First-principles data

Calculations on the gas-phase silylation Hf(N(CH3)2)4 + SiH2Cl2 → Hf(N(CH3)2)3(SiHCl2) + HN(CH3)2 with transition-state theory with Eckart tunneling on ωB97M-V//ωB97X-D3(BJ) (remark: not checked against measurements; part of the path wasn't followed, so the barrier may be higher) yield a decadic logarithm of the fraction of reactive collisions in the infinite-pressure limit at 100 °C of -15.6, a decadic logarithm of the fraction of reactive collisions in the infinite-pressure limit at 200 °C of -13.6, a decadic logarithm of the fraction of reactive collisions in the infinite-pressure limit at 300 °C of -12.2 and a decadic logarithm of the fraction of reactive collisions in the infinite-pressure limit at 400 °C of -11.3.
Calculations on a free-standing (101) film of 6 cation layers cut from tetragonal (P42/nmc) ZrO2 (indexed on a 3.6 × 3.6 × 5.2 Å cell, with 2 H2O taken up on each face, doped with 2 N for O and 1 O vacancy per 45 Å² cell, dopants in the middle layers) with r2SCAN on r2SCAN+rVV10 geometries (remark: not checked against measurements) yield a ΔE_sol (reactant NH3, product H2O) of 2.929 eV per N.
With PW6B95-D3(BJ)//ωB97X-D3(BJ), we obtain for Nb(CH3)3Cl2 + BH3 → NbH(CH3)2Cl2 + BH2CH3 (gas-phase ligand exchange) (remark: not checked against measurements) a molar reaction enthalpy ΔrH at T = 298 K of -25.0 kJ mol⁻¹.
Calculations on a C atom (in C11H10Co2O5; bonded to 3 H and C; one of 3 alike) of the adsorbed product of the step CCTBA → CO* + C11H10Co2O5* (CCTBA dissociates at its Co-C bond) on bare Al(111) slab (coverage 0.91 per nm²) with r2SCAN+rVV10 (remark: the product may have lower forms) yield a r(C-H) of 1.09 Å, a C–C bond length of 1.53 Å and a height z (z = 0 at the top heavy atom of the adsorbate-free surface) of 3.6 Å.
With r2SCAN on HSE06 geometries, we obtain for the (v_O + v_O) complex in β-gallium oxide (space group C2/m, no. 12) (charge +1, spin 1/2, on the O site with 3 Ga at a mean 1.91 Å and the O site with 3 Ga at a mean 1.87 Å, about C1 symmetry, nucleus: Ga with 5 O at 1.90 to 2.03 Å, 3.42 Å from the atom with the most spin) (remark: this charge is never the stable one) a CQ(⁶⁹Ga) of 25.1 MHz and a ∫(ρ↑ − ρ↓) dV over the atom's Voronoi cell of 0.033 electrons.
With HSE06+rVV10 on r2SCAN+rVV10 geometries, we obtain for lone strontium atom on a free-standing one-layer h-BN membrane with a 21.8° pentagon/heptagon tilt grain boundary of the N-N bonded type (where it lands from above, in a periodic sheet of 96 atoms) (remark: the cell has a second, opposite boundary) a highest occupied level relative to vacuum on the atom side of -4.65 eV and an ε_LUMO relative to E_vac on the atom's side of -1.99 eV.
Calculations on an O atom (bonded to 1 In, 1 Ga and 1 Zn; 3.59 Å from the defect) at an O vacancy holding one H (charge -1; as H on metal; the missing O was bonded to 1 In, 1 Ga and 1 Zn; nearest metals Ga at 1.5 Å, In at 1.8 Å, Zn at 2.3 Å, In at 3.4 Å and Ga at 3.6 Å) in amorphous 1:4:1 indium-gallium-zinc oxide with HSE06 on r2SCAN geometries (remark: such values missed their lab check; a learned potential made the glass; metals trap two of the electrons, and in HSE06 such forms are almost never as stable as charge +1) yield a C_Q(¹⁷O) of 5.20 MHz.
With PBEsol + non-self-consistent spin-orbit coupling on rescaled r2SCAN geometries, we obtain for a suspended 0.58 nm diameter [110]-oriented nanowire of Nb3Al (triniobium aluminide) (space group Pm-3n, no. 223) (11 atoms per repeat, as Al3Nb8, 300 K, current along the wire) (remark: not checked against measurements; partly reconstructed from the ideal cut; functionals differ widely on its moments; very sensitive to the Fermi level; run without spin, though it may be magnetic) a conductance in the ballistic limit of 1.42 G₀, a specific ballistic conductance Gb/A of 0.425 ×10¹⁵ S/m², a conductance per unit cross section relative to bulk in the ballistic limit of 0.454 and a CRTA conductivity divided by the bulk value at identical τ of 0.243.